Calculated properties

PBEsol ΔSCF on r2SCAN+rVV10 geometries run on dried amorphous SiO2, with strained, exposed Si and 1.4 free OH per nm², O atom (bonded to C and Si, and to Si of the surface; O-C 1.43 Å, O-Si 1.85 Å, O-surface Si 1.87 Å) of intact adsorbed Si(nPr)(OMe)3, coverage 0.69 per nm² (remark: its lab check passed, but had no case like this; one small patch, and a learned potential made the glass; the surface is metastable, as it has a lower form) finished: O 1s XPS peak position on a binding-energy scale zeroed at the adsorbate-free surface's vacuum level and calibrated with one measured line = 539.07 eV, binding energy offset of the oxygen 1s photoemission peak from the substrate's own peak = 0.90 eV
r2SCAN-D4//PBE0-D3(BJ) run on gas-phase reaction SiH3(NsBu2) + HF → SiH3F + HNsBu2 (remark: not checked against measurements; the barrier from the reactants' complex may be much higher) finished: ΔH‡ (298 K), one step, relative to separated reactants = -6.0 kJ mol⁻¹
RPBE//rev-vdW-DF2 run on Ni-covered NiAl(110) surface with Al/Ni termination (atomic Ni adlayer), 0.94 nm² cell (remark: not checked against measurements; lies above a mixture of thinner and denser layers in rev-vdW-DF2; the program warned about an electronic state) finished: E_form per adsorbate (mean, 10.7 nm⁻², μ_Ni = bulk Ni) = 0.32 eV, E_form per adsorbate (mean, 14.9 nm⁻², μ_Ni = bulk Ni) = 0.19 eV
ωB97M-V/SMD//B3LYP-D4 run on second intermediate in the aqueous cleavage of the Si-Ge bond of SiH(OH)2-GeH3 (a cluster model of SiGe) by F⁻, 3 further explicit waters, etchant at 1 mol/L, associative path; at this point: with the bond broken and a new group on the center finished: intrinsic atomic orbital (IAO) charge on the Si center = 1.73 e, IAO charge q(Ge) of the leaving atom = -0.36 e, Si-F Wiberg bond order (new bond) = 0.60
harmonic transition-state theory on rev-vdW-DF2 run on the reaction Mo(CH2CHCH2)* + O* → Mo(CH2CHCH)* + OH* on Mo(110) (remark: this method missed its lab check on barriers) finished: log10 of the forward reaction rate per site in s⁻¹ at unit coverages and 200 °C = 0.8, log10 of the forward reaction rate per site in s⁻¹ at unit coverages and 300 °C = 2.9, log10 of the forward reaction rate per site in s⁻¹ at unit coverages and 400 °C = 4.4, log10 of the reverse rate coefficient in s⁻¹ per surface site at 300 °C, for unit coverages of the reacting species = 10.4
ωB97M-V//ωB97X-D3(BJ) run on the gas-phase dissociative electron attachment e⁻ + NbO(NH2)2 → NbO(NH2) + NH2⁻ (remark: not checked against measurements) finished: thermochemical threshold at 0 K = 3.86 eV
r2SCAN meta-GGA run on Al [No. 225], (111) cleavage with O occupying interstitial sites on the fracture plane, 3.63 O per nm² or 1 per 4 primitive cells of the plane, neutral cell, cut between atomic planes 2.30 Å apart (remark: not checked against measurements) finished: change in rigid work of separation per O atom relative to the pure crystal = -0.97 eV, maximum traction under rigid separation = 10.3 GPa, relative change in peak traction with respect to the pure crystal = -24.0 %
rev-vdW-DF2 run on CH3CHCHC* → CH3CCHC* + H* on Ru(10-15) finished: dTS(C-H), breaking bond = 1.58 Å, imaginary frequency of the transition state (magnitude, rigid slab) = 828 1/cm, net adsorbate charge at the transition state from Bader analysis = -0.76 e, E_ZPE(TS) − E_ZPE(IS) = -0.12 eV
r2SCAN ΔSCF on HSE06 geometries run on SiO2-covered Si3N4, O atom (bonded to 2 Si at 1.62 Å with an angle of 124°; 5.5 Å into the amorphous SiO2 from the interface) in a stack (remark: atoms' shifts narrowly missed their lab check; one small model of the interface) finished: O 1s chemical shift from the average binding energy in the bulk-like region of the amorphous SiO2 = 0.02 eV
rev-vdW-DF2//r2SCAN+rVV10 run on bare bixbyite Y2O3(111), reaction Y* + Hhfac(g) → Y(hfac)* + H* (on O) at a top Y atom (originally bonded to 5 O), 1.94 nm² cell (remark: not checked against measurements; a state may be metastable) finished: reaction energy for uptake of the ligand = -3.17 eV
r2SCAN meta-GGA run on wurtzite AlN with Gd on 33.3% of the cation sites, (0001) film at 0% biaxial strain, one quasi-random Al32Gd16N48 cell, uniform polarization reversal through the layered hexagonal structure finished: c-axis spontaneous polarization, half the polarization change on switching = 108.2 μC/cm²
r2SCAN+rVV10 run on (11-20) surface of wurtzite (P63mc) AlN, bare, lowest termination found (remark: not checked against measurements) finished: surface energy = 2.74 J/m²
r2SCAN meta-GGA run on W [No. 223], vacancy-mediated Al diffusion, on W's site, paired with a vacancy of W finished: Bader charge on Al at the saddle point = 1.84 e, transition-state aluminum magnetic moment = 0.0 Bohr magnetons, relaxation volume at the saddle point = -7.7 Å3, shortest Al-W interatomic distance at the saddle point = 2.54 Å
r2SCAN+rVV10 run on anatase TiO2:Nd (2 Nd replacing Ti, 1 O vacancy, 12-formula-unit cell), lowest arrangement found, stress-free, space group P1, the ideal anatase cell's axes a ≤ b (remark: not checked against measurements; the anatase cell is partly reconstructed) finished: lattice constant a = 3.534 Å, cell parameter along the b axis = 3.648 Å, lattice constant c = 11.217 Å, unit-cell volume per formula unit (V/Z) = 35.86 Å3, maximum deviation of the cell angles from 90° = 4.9 degrees
rev-vdW-DF2 run on (0001) face of bare cobalt, ordered monolayer of the thiol C11H24S (R-SH → RS* + ½ H2, R = undecyl), 3.81 molecules per nm², 1 per cell (remark: not checked against measurements; uncertain by about 0.2 μB) finished: FM slab spin moment difference, coated minus uncoated = -0.6 μB per molecule
LC-ωPBE-D3(BJ)/SMD//B3LYP-D4 run on Nb–O bond cleavage in NbO(OH)2-ONbO(OH)2 (a cluster model of Nb2O5) by H2O2 in aqueous solution with the reagent's O–O bond left intact, 3 further explicit waters, etchant at 1 mol/L, a path on which the metal first binds the new group (remark: this method missed its lab check; the change with temperature is unreliable; the metal has fewer neighbors than in many solids, so may react far more easily than its film; the metal may hold too few waters; ωB97M-V's barriers on metals are below measured ones; forms with a further bridge, which can be much lower, were left out) finished: log10(k_Eyring/s⁻¹) per bond at 80 °C with 1 mol/L etchant = 10.5
ωB97M-V//ωB97X-D3(BJ) run on gaseous CHClBr, name: bromochloromethyl radical finished: C(2p) character of the attached electron's orbital at the anion's equilibrium geometry = 50 %, C(2s) character of the attached electron's orbital at the anion's equilibrium geometry = 17 %, Br(4p) character of the attached electron's orbital at the anion's equilibrium geometry = 15 %, Cl(3p) character of the attached electron's orbital at the anion's equilibrium geometry = 13 %, √⟨r²⟩ of the excess-electron orbital at the anion's equilibrium structure = 1.7 Å
r2SCAN meta-GGA run on c-Si, complex formed by As on a lattice site and O at an interstitial site, charge +1 (remark: such values missed their lab check; one k-point can split like atoms by about 0.3 eV; the frozen core may make Si's shifts 10 to 20% too large) finished: initial-state ΔBE(Si 2p) vs. defect-free crystal (single atom at r = 1.4 Å from defect center) = 1.11 eV, initial-state ΔBE(Si 2p) vs. defect-free crystal (single atom at r = 2.8 Å from defect center) = 0.87 eV, initial-state Si 2p BE shift vs. pristine bulk (one atom at 2.9 Å from the defect center, lower-valued of 2 distinct environments there) = 0.56 eV, initial-state Si 2p core-level binding energy shift relative to the pristine crystal for an atom 2.9 Å from the defect center (higher value of 2 inequivalent site types at that distance) = 0.86 eV, initial-state Si 2p BE shift vs. the perfect crystal (avg. of 2 atoms, 3.3 Å from defect center) = 0.18 eV, initial-state Si 2p core-level binding energy shift relative to the pristine crystal, averaged over 2 atoms at 3.6 Å from the defect center (lower value of 2 inequivalent site types at that distance) = 0.37 eV
r2SCAN meta-GGA run on BAs [No. 216], APB on (110), after sliding sideways from the ideal structure, under 2% compressive biaxial strain in the plane, repeated every 30 Å (remark: not checked against measurements) finished: calculated reference band gap, defect-free bulk = 1.077 eV
DD-PBE0 run on incorporated water (one molecule, as H2O or two hydroxyls) in low-density InGaZnO4 glass (ρ = 5.24 g·cm⁻³), at a site beside a void where it rests at charge 0 as two hydroxyls, with O bonded to Zn at 1.99 Å, Zn at 2.04 Å, In at 2.25 Å, and O bonded to Zn at 2.02 Å, In at 2.18 Å (remark: a learned potential made the glass; not checked against measurements, and a related check on crystals missed; one site in one model) finished: relative energy of the two-OH form (intact molecule taken as zero) = -0.09 eV
ωB97X-D3(BJ) run on gaseous BFCl2⁺, doublet, cation of: dichlorofluoroborane finished: zero-point energy correction = 0.239 eV
r2SCAN meta-GGA run on hexagonal La2O3 [No. 164], Co substitutional on La, in its lowest form at each charge (remark: the supercell may bias an open shell's anisotropy; not checked against measurements) finished: formation energy shift per percent of tensile biaxial (001) strain, q = -1, at EF = EV = 91 meV/%, strain sensitivity of the defect formation energy under [100] uniaxial tensile stress, signed minimum over orientations (q = -1, Fermi level at VBM) = 15 meV/%, upper limit over orientations of the formation energy vs. tensile strain slope, uniaxial stress along [100], charge -1, Fermi energy at the valence band edge = 19 meV/%
RPBE//rev-vdW-DF2 run on reaction Al(iPr-amd)(C2H5)2* → Al(iPr-amd)(C2H5)* + C2H5* on Al-terminated θ-CuAl2(001), iPr-amd: N,N'-diisopropylacetamidinate (remark: the reactant is unbound in this method, so this means little) finished: barrier height from the adsorbed reactant to the transition state = 0.78 eV
LAK on r2SCAN geometries run on amorphous InGaZnO_x (In/Ga/Zn molar ratio 5/1/6), O atom (bonded to 3 In and 1 Zn; 2.61 Å from the defect) at an O vacancy holding one H (charge +1; as H on metal; the missing O was bonded to 2 In and 2 Zn; nearest metals Zn at 2.0 Å, In at 2.3 Å, Zn at 2.4 Å, In at 2.5 Å and Zn at 2.9 Å) (remark: such values missed their lab check; a learned potential made the glass; the sign means little, as η is near 1) finished: oxygen-17 quadrupolar coupling C_Q = -1.37 MHz